We ran LDA on a neutral missing Mg atom (site 2 of 2) in MgZn2O3 (Amm2, #38) (24-atom host supercell) (remark: doubtful: the moment doesn't fit the electron count, so bands are partly filled on this k-mesh) and found that its total spin moment ms of the cell is 1.798 Bohr magnetons and its maximum local spin moment is 0.387 Bohr magnetons.
We ran PBEsol on Cr-site Mo in C11b Cr2Al (10% Mo substitution) and found that its density of states within about 0.4 eV of the Fermi energy is 0.767 states/eV per atom.
When ScCoNiGe2 (I-4m2, #119) is calculated with PBEsol, the density of states within about 0.4 eV of the Fermi energy is 0.701 states/eV per atom, the spin polarisation near the Fermi level is 5.49 % and the maximum local spin moment is 0.584 Bohr magnetons.
When the (11-20) CsHSe surface (R3m, #160) (slab thickness = 14.0 Å) is calculated with HLE17, the ionization potential is 5.46 eV.
We ran r2SCAN on Hf2Ti3Rh (R-3m, #166) and found that its unit cell dimension a is 5.546 Å and its lattice constant c is 12.13 Å.
We ran MACE-MPA-0 (machine-learned potential) on the (11-20) PtNi3Al6 surface (P3m1, #156) (slab thickness = 4.1 Å) and found that its surface energy per unit area is 1.46 J/m².
When Al-site Si (next to 6 Al, 2 Ir and 5 Pd) in IrPd3Al4 (R3, #146) (site fraction 1/16) is calculated with HSE06, the substitution energy E_sub is 0.41 eV.
When a neutral missing Y atom (next to 3 S and 3 Se) in Y8CSe3S4 (R-3m, #166) (32-atom host supercell) is calculated with MS0, the density of states within about 0.4 eV of the Fermi energy is 0.327 states/eV per atom.
We ran PBEsol on the (100) Fe3N2 surface (Pnma, #62) (slab thickness = 8.5 Å) (remark: doubtful) and found that its computed electronic band gap is 0.00 eV.
When Al-site Cd (site 2 of 2) in Ga2Al3N5 (Imm2, #44) (site fraction 1/15) is calculated with r2SCAN, the total spin moment ms of the cell is 1 Bohr magnetons and the maximum local spin moment is 0.149 Bohr magnetons.
When the (110) Sr2Sn2Bi surface (Cmmm, #65) (slab thickness = 4.4 Å) is calculated with r2SCAN, the surface energy per unit area is 0.62 J/m².
When Ga2V2O7 (C2/m, #12) is calculated with PBEsol, the maximum local spin moment is 0.758 Bohr magnetons.